Calculated properties

reaction Rh(acac)(cod)* → Rh(cyclo[CCH2CH2CHCHCH2CH2CH])(acac)* + H* on Rh(211) precovered with 1.1 acac per nm², 1.78 nm² cell, acac: acetylacetonate, cod: 1,5-cyclooctadiene | harmonic transition-state theory on r2SCAN+rVV10//rev-vdW-DF2 (remark: the same calculation in rev-vdW-DF2 missed its lab check on clean surfaces' barriers; the slab's lower magnetic state isn't used; may be too fast, as any rise to the separated fragments isn't counted) | log10 of the forward rate coefficient in s⁻¹ at 200 °C 10.8 | log10 of the forward rate coefficient in s⁻¹ at 300 °C 11.2 | log10 of the forward rate coefficient in s⁻¹ at 400 °C 11.5 | log10 of the reactive sticking coefficient at 300 °C, neglecting site blocking by the layer 0.0
amorphous HfO2 with 6.7 OH per nm², band of the symmetric Mo-O stretch of O bonded to Hf and Mo (mixed with the bend of OH bonded to two Hf; 2 modes per cell) at the reacting site after the step O-H* + MoO2Cl2 → O-MoO2Cl* + HCl, 1.2 nm² cell | r2SCAN+rVV10 (remark: one small patch, and a learned potential made the glass; the product may have lower forms) | d_avg of the bonds involved in the stretching mode 1.787 Å | Cartesian interatomic force constant along the bond 30.3 eV/Å² | fraction of the band's vibrational character from the assigned motion 47 %